First-principles data

compound  system  theory  remark  result
junction between In0.375Ga0.625As0.1875P0.8125 and In0.6875Ga0.3125As0.25P0.75 grown on AlAs(001)  -  HSE06 + SOC  -  electron barrier from the first layer into the second -0.267 eV; hole barrier from the first layer into the second -0.118 eV; calculated first layer's gap 1.736 eV; calculated second layer's gap 1.351 eV
LaNi2(111) (Fd-3m)/InF3(0001) (R-3c) stack  -  r2SCAN+rVV10  this method failed a lab check: work of separation  work of separation 3.34 J/m²
amorphous Nb0.9B0.1O1.75N0.44 on GaN  -  dielectric-dependent PBE0  a learned potential made the glass  calculated insulator gap 3.988 eV
Pt3Sn/O-terminated diamond(001) Schottky contact  -  r2SCAN with HSE06 band edges  this method failed its lab check  electron barrier 1.58 eV; hole barrier 3.71 eV
Ni2Ga3/6H-SiC(000-1) Schottky contact  -  r²SCAN  -  interface energy 2.07 J/m²
R-3c LaAlO3(10-14) on Fd-3m La2Hf2O7(110)  -  r2SCAN+rVV10 with HSE06 band edges  -  valence offset (film less substrate) -0.15 eV; conduction offset (film less substrate) -0.81 eV
NiAl(110) coating on BaO-terminated cubic perovskite-type BaSnO3(001)  -  r2SCAN+rVV10  this method failed its lab check  work of separation 0.86 J/m²; work of adhesion (at most twice the metal's surface energy) 0.86 J/m²; contact angle 125 degrees
I-42d ZnSiAs2(100) on F-43m GaP(100), fit 2  -  r2SCAN+rVV10 with dielectric-dependent hybrid r2SCAN band edges  not checked against measurements  valence offset (film less substrate) 0.39 eV; conduction offset (film less substrate) -0.15 eV
Co(10-10) (P6_3/mmc)/BaPd(111) (Cmcm) stack  -  r2SCAN+rVV10  -  work of separation 2.23 J/m²; shortest distance across 2.52 Å; contact potential 2.13 eV
Sb substituting for Si at the TiSi(101)/Si(001) interface  1.69×10¹⁴ per cm²  r²SCAN  a nearly equal site gives another shift; an idealized interface; this method failed its lab check  energy relative to the main interface site (in place of Si, in the interior of Si) 0.76 eV; energy relative to the main interface site (in place of Si, in the seventh atomic layer of Si) 0.66 eV; energy relative to the main interface site (in place of Si, in the third atomic layer of Si) 0.35 eV; energy relative to the main interface site (in place of Si, in the second atomic layer of Si) 0.00 eV; energy relative to the main interface site (in place of Si, in the first atomic layer of Si) 0.23 eV; energy relative to the main interface site (in place of Si, in the first atomic layer of TiSi) 0.07 eV
Au(001) coating on α-MoB-type WB(110)  -  r2SCAN+rVV10  -  work of separation 2.54 J/m²; work of adhesion (at most twice the metal's surface energy) 2.54 J/m²; contact angle 35 degrees; spacing 1.88 Å
junction between Zn0.875Mg0.125S0.6875Te0.3125 and Zn0.375Cd0.4375Mg0.1875S grown on ZnSe(001)  -  HSE06 + SOC  -  electron barrier from the first layer into the second -0.312 eV; hole barrier from the first layer into the second 1.061 eV; calculated first layer's gap 2.100 eV; calculated second layer's gap 2.849 eV